DFT results

compound	space group	case	theory	remark	result
Zr₆FeSi₂	P31m	Pb on the Si site, 1 in 6	DFT (r2SCAN)	-	ΔE_sub 1.21 eV
TaCo₄Al₅	P4/mmm	-	DFT (PBEsol)	-	elastic stiffness constant C33 269.4 GPa; elastic stiffness constant C44 145.9 GPa; Poisson's ratio ν_H in the Hill approximation 0.246; speed of sound (longitudinal, polycrystalline) 6.712 km s⁻¹; v_t (polycrystal) 3.896 km s⁻¹; θ_D^el 558.4 K
BaSrSO	I-4m2	-	SG4	doubtful	directionally averaged hole effective mass (harmonic mean) 0.700 m_0
Bi₂O₂Se	I4/mmm	Te on the Se site, 1 in 5	DFT (r2SCAN)	-	calculated largest energy gap near the Fermi level 0.689 eV; calculated E_LUMO − E_HOMO 0.689 eV
CaPtGe	P2₁/c	-	DFT (PBEsol)	-	θ_D^el 230.9 K
Zr3Pt3ZnAl2	Amm2	-	PET-OMat-S (machine-learned potential)	-	lowest zone-center optical phonon frequency (negative if imaginary) 93.88 cm⁻¹
Nb₃Mo₃AgAl	R3	neutral Nb-on-Ag antisite defect, 32-atom cell	HSE03	-	electronic DOS in a window of about ±0.4 eV centered on the Fermi energy 0.842 states/eV per atom
WCrO4	Cmmm	(010) surface, 10.0 Å film	hybrid DFT (HSE06)	not the ground state; doubtful: it includes the strain energy of another functional's geometry	specific surface energy 0.93 J/m²